{"formula": "amorphous HfO2 with 6.7 OH per nm²", "case": "reaction Hf(NMe2)4 → HfC8H24N4(H)* (in which the surface's O-H bond parts, with what it took from the surface in brackets; Hf(NMe2)4 = tetrakis(dimethylamido)hafnium) at a full inhibitor layer of hexanethiol (bound by HexSH + OH* → C6H13S* + H2O; 4.2 per nm²), less one molecule per cell,, 1.19 nm² cell, gas at 10 Pa", "xc": "transition-state theory on optB88-vdW//r²SCAN+rVV10", "remark": "not checked against measurements; from a constrained structure, not a true saddle; one patch of a glass that a learned potential made; the reference layer relaxed to a lower form; the top may be a constrained point on the way into the layer; with estimated vibrations", "log10 of the rate constant of the reaction from the adsorbed state in s⁻¹ (250 °C)": 7.6, "log10 of the reverse rate constant in s⁻¹ (250 °C)": 11.5}
{"formula": "(0001) facet of hexagonal La2O3 bearing 10.0 hydroxyl (OH) groups per square nanometer", "case": "reaction Ru(tmm)(CO)3 → RuC7H6O3* (in which the surface's O-H bond parts; Ru(tmm)(CO)3 = tricarbonyl(trimethylenemethane)ruthenium) at a full inhibitor layer of aniline (bound by aniline + OH* → C6H6N* + H2O; 3.3 per nm²), cell footprint 1.20 nm², gas pressure set to 10 Pa", "xc": "transition-state theory on HSE06-D3(BJ)//r²SCAN+rVV10", "remark": "not checked against measurements; includes a rearrangement of the surface; other bonds change too; the inhibitors move aside, over an unknown barrier; the slab has a lower form; the surface has many forms, and lower ones may exist; with estimated vibrations", "log10 of the net rate per site in s⁻¹, ignoring competing reactions (150 °C)": -16.3, "log10 of the net rate per site in s⁻¹, ignoring competing reactions (250 °C)": -13.4, "log10 of the net rate per site in s⁻¹, ignoring competing reactions (350 °C)": -11.5}
{"formula": "clean Ru(0001) surface", "case": "reaction Ru(EtCp)2 → C14H17Ru* + H* (by C-H scission; Ru(EtCp)2 = bis(ethylcyclopentadienyl)ruthenium) at a full inhibitor layer of 1-octanethiol (bound by OctSH → C8H17S* + ½ H2; 5.7 per nm²), less one molecule per cell,, 1.57 nm² supercell", "xc": "r²SCAN+rVV10", "remark": "an unconfirmed saddle; the reference layer relaxed to a lower form", "Bader charge of the reacting Ru atom at the transition state [e]": 0.12, "Bader charge of the reacting C atom at the transition state [e]": -0.18, "Bader charge of the reacting H atom at the transition state [e]": -0.05}
{"formula": "clean W(110) surface", "case": "reaction MoO2(acac)2 → MoO(acac)2* + O* (MoO2(acac)2 = bis(acetylacetonato)dioxomolybdenum) at a full inhibitor layer of acetylacetone (enol) (bound by Hacac → C5H7O2* + ½ H2; 2.7 per nm²), cell footprint 1.48 nm², gas pressure set to 10 Pa", "xc": "transition-state theory on r²SCAN+rVV10", "remark": "not checked against measurements; from a constrained structure, not a true saddle; other bonds change too; the inhibitors move aside, over an unknown barrier; the product can fall back, so it assumes a further step that takes 1 s; the top may be a constrained point on the way into the layer; with estimated vibrations", "log10 of the net rate per site in s⁻¹, ignoring competing reactions (150 °C)": -3.5, "log10 of the net rate per site in s⁻¹, ignoring competing reactions (250 °C)": -3.4, "log10 of the net rate per site in s⁻¹, ignoring competing reactions (350 °C)": -4.2}
{"formula": "θ-TaN(0001) surface with NH at full coverage in place of the next N layer", "case": "reaction N-H* + MoO2Cl2 → N-MoO2Cl* + HCl, cell footprint 0.89 nm², gas pressure set to 10 Pa", "xc": "transition-state theory on optB88-vdW//r²SCAN+rVV10", "remark": "r2SCAN+rVV10 missed its lab check on sticking probabilities; crowded by its periodic images; its electronic state is in doubt; the adsorbed molecule is an ion; with estimated vibrations", "Arrhenius activation energy of the reaction from the adsorbed state (250 °C) [eV]": 0.96, "log10 of the rate constant of the reaction from the adsorbed state in s⁻¹ (250 °C)": 2.4}
{"formula": "hydroxylated monoclinic ZrO2(-111), with 4.5 bridging OH per nm²", "case": "reaction O-H* + Ru(cymene)(chd) → O-Ru(chd)(cymene·H)* (Ru(cymene)(chd) = (1,3-cyclohexadiene)(p-cymene)ruthenium), 1.33 nm² cell, gas at 10 Pa", "xc": "transition-state theory on rev-vdW-DF2//r²SCAN+rVV10", "remark": "this method missed its lab check on sticking probabilities; a lower path may exist; with estimated vibrations", "log10 of the rate constant of the reaction from the adsorbed state in s⁻¹ (250 °C)": -1.4}
{"formula": "amorphous MoO3 with 4.1 OH/nm² (model of the native oxide on Mo)", "case": "reaction O-H* + RuCp2 → O-Ru(C5H5)* + CpH (RuCp2 = bis(cyclopentadienyl)ruthenium), 1.46 nm² supercell", "xc": "optB88-vdW//r²SCAN+rVV10", "remark": "not checked against measurements; one patch of a glass that a learned potential made", "reaction energy (from the separated reactants to the separated products) [eV]": 0.56}
{"formula": "Si(100)-(2×1), with one H on each dimer atom", "case": "reaction Si-H* + MoOCl4 → Si-Cl* + MoHOCl3, 1.18 nm² cell", "xc": "r²SCAN+rVV10", "Mo-Cl distance at the transition state (a bond that the reaction breaks) [Å]": 2.82, "zero-point correction to the transition-state energy (relative to the separated reactants) [eV]": -0.02}
{"formula": "bare Cu(111)", "case": "reaction Ru(tmm)(CO)3 → Ru(CO)3* + tmm* (Ru(tmm)(CO)3 = tricarbonyl(trimethylenemethane)ruthenium) at a full inhibitor layer of octylphosphonic acid (bound by OctPO3H2 → PC8H18O3* + ½ H2; 5.4 per nm²), less one molecule per cell,, 1.48 nm² cell", "xc": "optB88-vdW//r²SCAN+rVV10", "remark": "not checked against measurements; a surface atom is drawn up, over an unknown barrier; from a constrained structure, not a true saddle; its electronic state is in doubt; the inhibitors move aside, over an unknown barrier; the reference layer relaxed to a lower form", "transition-state energy (relative to the separated reactants) [eV]": 2.92, "activation barrier (from the adsorbed state) [eV]": 3.44, "shift of the transition-state energy by the inhibitor (inhibited less uninhibited surface, each at its best site) [eV]": 3.02}
{"formula": "amorphous Al2O3 with 7.2 OH per nm², carrying the product of O-H* + Ru(acac)2(CO)2 → O-Ru(acac)(CO)2* + Hacac", "case": "reaction Ru(acac)(CO)2* + H2 → RuH(CO)2* + Hacac, 2.22 nm² supercell", "xc": "r²SCAN+rVV10", "remark": "one patch of a glass that a learned potential made; the slab has a lower form", "length of the new Ru-H bond in the product [Å]": 1.57}
{"formula": "methylated amorphous SiO2 with 2.8 Si-CH3/nm² and 1.4 OH/nm² (model of SiOCH)", "case": "reaction OH* + Si(OH)(OtBu)3 → C12H27O4Si* + H2O (Si(OH)(OtBu)3 = tris(tert-butoxy)(hydroxy)silane) at a full inhibitor layer of (dimethylamino)trimethylsilane (bound by SiMe3(NMe2) + H* → SiC3H9* + C2H7N; 0.7 per nm²), cell footprint 1.45 nm², gas pressure set to 10 Pa", "xc": "transition-state theory on rev-vdW-DF2//r²SCAN+rVV10", "remark": "not checked against measurements; one patch of a glass that a learned potential made; the slab may have a lower form; with estimated vibrations", "log10 of the net rate per site in s⁻¹, ignoring competing reactions (150 °C)": -14.6, "log10 of the net rate per site in s⁻¹, ignoring competing reactions (250 °C)": -12.5, "log10 of the net rate per site in s⁻¹, ignoring competing reactions (350 °C)": -11.1}
{"formula": "amorphous RuO2 film on Ru(0001) bearing 3.8 OH/nm² (model of the native oxide on Ru)", "case": "reaction O-H* + Ru(tmm)(CO)3 → O-Ru(CO)3(tmm·H)* (Ru(tmm)(CO)3 = tricarbonyl(trimethylenemethane)ruthenium) at a full inhibitor layer of pyridine (bound by pyridine → pyridine*; 1.9 per nm²), less one molecule per cell,, 1.57 nm² supercell", "xc": "optB88-vdW//r²SCAN+rVV10", "remark": "not checked against measurements; its electronic state is in doubt; one patch of a glass that a learned potential made; other bonds change too", "reaction energy (from the separated reactants to the adsorbed products) [eV]": -1.30}
{"formula": "bare Si-Co-Si-terminated CoSi2(111) surface", "case": "reaction aniline → C6H6N* + H* (by C-H scission), 1.10 nm² supercell", "xc": "r²SCAN+rVV10", "remark": "this method missed its lab check on barriers", "activation barrier (from the adsorbed state) [eV]": 0.81, "transition-state energy (relative to the separated reactants) [eV]": -0.49}
{"formula": "bare TiN(100)", "case": "Mo(CO)6 adsorbed on a full inhibitor layer of hexanethiol (bound by HexSH → C6H13S* + ½ H2; 5.6 per nm²), less one molecule per cell,, 1.78 nm² cell", "xc": "transition-state theory on optB88-vdW//r²SCAN+rVV10", "remark": "not checked against measurements; with estimated vibrations", "Arrhenius activation energy of molecular desorption (250 °C) [eV]": 0.60, "log10 of the rate constant of molecular desorption in s⁻¹ (150 °C)": 9.3, "log10 of the rate constant of molecular desorption in s⁻¹ (250 °C)": 10.7, "log10 of the rate constant of molecular desorption in s⁻¹ (350 °C)": 11.6}
{"formula": "clean Mo(110) surface", "case": "tricarbonyl(cycloheptatriene)molybdenum adsorbed on a full inhibitor layer of acetic acid (bound by AcOH → C2H3O* + O* + ½ H2; 3.9 per nm²), less one molecule per cell,, cell footprint 1.54 nm², gas pressure set to 10 Pa", "xc": "transition-state theory on r²SCAN+rVV10", "remark": "not checked against measurements; with estimated vibrations", "log10 of the equilibrium fractional coverage by the intact molecule, ignoring reactions (250 °C)": 0.0}
{"formula": "hydroxylated wurtzite ZnO(0001), with 5.6 bridging OH per nm²", "case": "tetrakis(ethylmethylamido)hafnium adsorbed, 1.08 nm² cell", "xc": "HSE06-D3(BJ)//r²SCAN+rVV10", "remark": "not checked against measurements; includes a rearrangement of the surface; the polar slab has an unscreened field", "molecular adsorption energy (negative if bound) [eV]": -3.34}